Computed values

Formula & Case & Functional & Remark & Average bond distance in metal layer 1 counting from the positively polarised surface [Å] & Average bond distance in metal layer 2 counting from the positively polarised surface [Å] & Average bond distance in metal layer 3 counting from the positively polarised surface [Å] & Average bond distance in metal layer 4 counting from the positively polarised surface [Å] & Average bond distance in metal layer 5 counting from the positively polarised surface [Å] & Average bond distance in metal layer 6 counting from the positively polarised surface [Å] \\
\hline
vacuum-separated Hf$_{0.5}$Zr$_{0.5}$O$_{2}$ (101) slab containing 8 cation planes and constructed from the non-centrosymmetric orthorhombic structure (space group Pca2_1) & P$_{s}$ along c, interleaved Hf and Zr atomic layers, double-sided HF adsorption, 3 per side per 37 Å² cell & r2SCAN+rVV10 & not checked against measurements; it may have no barrier to the lower form; only metastable & 2.085 & 2.123 & 2.129 & 2.124 & 2.129 & 2.125 \\